Calculated properties

Within mTASK, the (001) surface of BaCuAs (space group P2₁3) (t_film = 16.5 Å) is found to have an electron affinity of 0.8 eV.